Simulation summary

r²SCAN gives the (11-20) surface of Y2InB2 (P-6m2) a surface energy of 1.1 J/m^2.

r²SCAN gives ordered Lu$_5$BiPtSn$_{3.5}$Ge$_{1.5}$O$_{21}$ (P$\bar{3}$m1) a bulk elastic modulus of 198 GPa.

r²SCAN+rVV10 predicts that SbAsO$_4$ (100) (P2$_1$/m) has a surface energy of 0.2 J/m^2.

r²SCAN predicts that Li$_2$HgSiO$_4$ (I$\bar{4}$2m) has a bulk elastic modulus of 89 GPa.